Simulation summary

a mean-field microkinetic model on rev-vdW-DF2 (worse than guessing on published processes) run on plasma-free ALD of Co from Co(C5H4Et)2 and N2O on Co(0001), doses: 10 Pa for 2 s then 100 Pa for 10 s, with 5 s purges (remark: this model missed its lab check; may miss an oxide, with no Hubbard U; the model has no sink for the precursor's carbon, so any that stays limits growth; saturation is unsure, as dense layers rebuild the surface; self-limited growth) finished: net Co growth per cycle (300 °C) = 1.3 atoms/nm², net Co growth per cycle (400 °C) = 1.2 atoms/nm²
a mean-field microkinetic model on r2SCAN+rVV10//rev-vdW-DF2 (worse than guessing on published processes) run on thermal ALD of CoSi2 on Co/Si-terminated CoSi2(110) from Co(EtCp)2, then Si2H6, doses: 10 Pa for 2 s then 100 Pa for 10 s, with 5 s purges (remark: this model missed its lab check; growth from the precursor alone may be false; the model has no sink for the precursor's carbon, so any that stays limits growth; no growth of CoSi2, with solid SiC favoured; that may be false, as this functional puts deposition too far uphill) finished: net Co growth per cycle (400 °C) = 0.00 atoms/nm², net Si growth per cycle (400 °C) = 0.00 atoms/nm²
a mean-field microkinetic model on optB88-vdW//rev-vdW-DF2 (worse than guessing on published processes) run on thermal ALD of CoSi on Co/Si-terminated CoSi(100) from Co(iPr-amd)2, then SiH4, then H2, doses: 10 Pa for 2 s then 100 Pa for 10 s then 100 Pa for 10 s, with 5 s purges, iPr-amd: N,N'-diisopropylacetamidinate (remark: this model missed its lab check; growth from the precursor alone may be false; the precursor already loosens a ligand as it lands; the model has no sink for the precursor's carbon, so any that stays limits growth; self-limited growth, off the film's composition) finished: net Co growth per cycle (300 °C) = 5.7 atoms/nm², net Si growth per cycle (300 °C) = 11 atoms/nm²
a mean-field microkinetic model on rev-vdW-DF2 (worse than guessing on published processes) run on thermal ALD of CoAl on Al/Co-terminated CoAl(110) from Co(iPr-amd)2, then Al(CH3)3, then H2, doses: 10 Pa for 2 s then 100 Pa for 10 s then 100 Pa for 10 s, with 5 s purges, iPr-amd: N,N'-diisopropylacetamidinate (remark: this model missed its lab check; the precursor already loosens a ligand as it lands; the model has no sink for the precursor's carbon, so any that stays limits growth; by-products leave only because the model's crowding weakens their binding; the cycles deposit an excess of the co-reactant's metal, with solid Al4C3 favoured) finished: net Co growth per cycle (300 °C) = 0.093 atoms/nm²